DFT results

When inward diffusion of N at the Mo(110) surface (1.8 N atoms/nm², from its most stable site on the surface to that up to 2.15 Å deep) is calculated with RPBE + harmonic transition-state theory on rescaled rev-vdW-DF2 geometries and vibrations, the log10 of the rate constant in s⁻¹ (200 °C) is -9.6, the log10 of the rate constant in s⁻¹ (300 °C) is -5.7 and the log10 of the rate constant in s⁻¹ (400 °C) is -2.9. We ran RPBE + defect scattering theory on the point defect Rh(Si) in cubic CoSi2 (Fm-3m) (remark: not checked against measurements) and found that its residual resistivity in the dilute limit is 27.5 μΩ cm per at.%. When the reaction Ru(dmbd)(CO)3 → Ru(dmbd)(CO)2* + CO (Ru(dmbd)(CO)3 = tricarbonyl(2,3-dimethylbutadiene)ruthenium) on amorphous HfO2 with 6.7 OH per 100 Å² of surface (cell footprint 1.19 nm², gas pressure set to 10 Pa) is calculated with transition-state theory on ωB97M-V//r²SCAN+rVV10 (remark: r2SCAN+rVV10 missed its lab check on sticking probabilities; one patch of a glass that a learned potential made; other bonds change too; the saddle may be that of another motion), the log10 of the net rate per site in s⁻¹, ignoring competing reactions (150 °C) is -12.6, the log10 of the net rate per site in s⁻¹, ignoring competing reactions (250 °C) is -10.4, the log10 of the net rate per site in s⁻¹, ignoring competing reactions (350 °C) is -8.9 and the log10 of the net rate per site in s⁻¹, ignoring competing reactions (450 °C) is -7.8. When an O atom (bonded to 2 In, 1 Ga and 1 Zn; 2.72 Å from the defect) at an O vacancy holding two H (charge 0; as two H on metals; the missing O was bonded to 1 Ga and 3 Zn; nearest metals Zn at 1.7 Å, Zn at 1.9 Å, Zn at 2.5 Å, Ga at 3.1 Å and In at 3.4 Å) in amorphous InGaZnO4 is calculated with HSE06 on r²SCAN geometries (remark: such values missed their lab check; a learned potential made the glass), the quadrupole coupling C_Q of ¹⁷O is 2.30 MHz.